DFT results

At the GLLB-SC level, TlF-I (remark: doubtful) shows a mh* (harmonic average over directions) of 2.108 m_e. According to AM05, Ti2Pt2GeSi (R3m) has a mh* (harmonic average over directions) of 0.703 m_e. According to DFT (LDA), K4Li2AsP (Amm2) has a mh* (harmonic average over directions) of 2.400 m_e, a mixing energy relative to K2LiAs and K2LiP in the Cmcm structure of 0.417 meV atom⁻¹ and a largest normal-mode wavenumber at the simulation cell's Brillouin-zone center of 531.4 cm⁻¹. At the DFT-PBE level, orthorhombic Sn2GeSi21 (No. 35) (remark: doubtful: the gap is so narrow that the bands may be inverted) shows a mh* (harmonic average over directions) of 0.242 m_e. At the DFT (r2SCAN) level, MgCd3O4 (Cmc21) shows a mh* (harmonic average over directions) of 0.614 m_e. According to DFT-PBE, monoclinic ScGa3In2N6 (No. 6) (remark: doubtful) has a mh* (harmonic average over directions) of 0.357 m_e. According to PBE+D3(BJ), rhombohedral Al2PAs (No. 160) has a mh* (harmonic average over directions) of 0.275 m_e. At the LAK level, rhombohedral MgAlScO4 (No. 160) shows a mh* (harmonic average over directions) of 2.141 m_e. According to DFT-PBE, Mg4Zn3O7 (C2/m) has a mh* (harmonic average over directions) of 1.463 m_e. At the DFT-PBEsol level, TiSiC2 (P63mc) shows a mh* (harmonic average over directions) of 0.675 m_e. At the revPBE+D3(BJ) level, rhombohedral InAl3Sb3As (No. 160) shows a mh* (harmonic average over directions) of 0.160 m_e. According to PBE+D3(BJ), rhombohedral AlLiS2 (No. 160) (remark: doubtful) has a mh* (harmonic average over directions) of 0.899 m_e. At the DFT (r2SCAN) level, cubic CoVSi (No. 216) (remark: doubtful) shows a mh* (harmonic average over directions) of 0.727 m_e. At the PBE+D3(BJ) level, hexagonal LiS (No. 194) shows a mh* (harmonic average over directions) of 0.784 m_e. At the LDA (VWN) level, monoclinic PtSnS4 (No. 10) shows a mh* (harmonic average over directions) of 0.451 m_e. According to DFT-PBE, hexagonal YLaCl6 (No. 174) (remark: doubtful) has a mh* (harmonic average over directions) of 1.891 m_e. According to DFT-PBEsol, HfSnGeSiO8 (Pmmm) has a mh* (harmonic average over directions) of 1.855 m_e. According to DFT (LDA), ZnCdHfGeO6 (R3) has a mh* (harmonic average over directions) of 2.240 m_e. According to DFT (LDA), monoclinic HgCdZnMgSe4 (No. 6) (remark: doubtful) has a mh* (harmonic average over directions) of 0.553 m_e. At the DFT-PBE level, monoclinic BaSeS (No. 9) (remark: doubtful) shows a mh* (harmonic average over directions) of 1.415 m_e. At the MS2 level, orthorhombic Bi2Se2IBr (No. 31) (remark: doubtful: it relaxed to a cell whose proportions differ from the given one's by over 8%) shows a mh* (harmonic average over directions) of 1.800 m_e and a mixing energy relative to BiSeI and BiSeBr in the Pnma structure of 3.627 meV atom⁻¹. At the PBE+D3(BJ) level, a sheet of W2MoS3Se3 (Cm) (2 layers) shows a mh* (harmonic average over directions) of 1.065 m_e. At the DFT-PBEsol level, monoclinic Ga6PN5 (No. 8) (remark: doubtful) shows a mh* (harmonic average over directions) of 0.309 m_e. According to DFT-PBE, Sc3AlN4 (P-43m) has a mh* (harmonic average over directions) of 2.011 m_e, a largest normal-mode wavenumber at the simulation cell's Brillouin-zone center of 615.1 cm⁻¹ and a mixing energy relative to AlN and ScN in the F-43m structure of 74.38 meV atom⁻¹.